DFT results

crystal	case	theory	remark	shortest O-H bond distance [Å]	longest O-H bond distance [Å]	bond distance R(O–Al) [Å]	r(H···O) of the shortest donated H-bond [Å]
hydroxylated α-Al2O3(0001) substrate with 5.1 × 10¹⁴ terminal and 5.1 × 10¹⁴ bridging OH groups per cm²	surface O atom (bonded to 2 H and Al; donating 2 H bonds to O; 0.3 Å below the adsorbate-free surface's top heavy atom) beside intact adsorbed acetylacetone (enol), coverage = 0.73/nm2	r2SCAN+rVV10	a bond of the surface opens	0.97	1.01	1.93	1.60